Simulation summary

one added water molecule (whole or as two hydroxyls) in amorphous InGaZnO4 (cooled at 3 K/ps), charge 0, as two hydroxyls, with O bonded to Ga at 1.90 Å, In at 2.29 Å, and O bonded to Ga at 1.99 Å, Ga at 2.05 Å, Zn at 2.21 Å; r2SCAN (remark: a learned potential made the glass); highest harmonic vibrational frequency of the defect atoms (host fixed): 3727 cm-1; ⟨q_Bader⟩ of those O atoms: -1.29 e